Calculations on Ag$_{2}$FeCuP$_{2}$O$_{8}$ in P$\bar{4}$ with DFT-r2SCAN yield a unit cell dimension a of 5.532 Å, a lattice parameter c of 6.089 Å, a crystallographic density D$_{x}$ of 4.679 g/cm^3, a mean nearest-neighbor separation of 1.726 Å, a minimum first-shell coordination distance d$_{min}$ of Fe of 1.968 Å and a longest Fe–neighbour distance in the first coordination sphere of 1.968 Å. Calculations on W2Ir4CuNi in P4/nmm with DFT-r2SCAN yield a unit cell dimension a of 3.892 Å, a lattice parameter c of 14.69 Å, a crystallographic density D$_{x}$ of 18.79 g/cm^3, a mean nearest-neighbor separation of 2.674 Å, a minimum first-shell coordination distance d$_{min}$ of Ni of 2.670 Å and a longest Ni–neighbour distance in the first coordination sphere of 2.752 Å. Calculations on Nb$_{3}$CoNi$_{2}$Si$_{3}$ in P3m1 (+0.5% equibiaxial strain in (0001)) with DFT-r2SCAN yield a unit cell dimension a of 3.836 Å, a lattice parameter c of 10.61 Å, a crystallographic density D$_{x}$ of 6.624 g/cm^3, a mean nearest-neighbor separation of 2.376 Å, a minimum first-shell coordination distance d$_{min}$ of Co of 2.336 Å and a longest Co–neighbour distance in the first coordination sphere of 2.473 Å. With DFT-r2SCAN, we obtain for ScIr2Ga4 in R-3m a unit cell dimension a of 4.317 Å, a lattice parameter c of 20.85 Å, a crystallographic density D$_{x}$ of 10.48 g/cm^3 and a mean nearest-neighbor separation of 2.557 Å.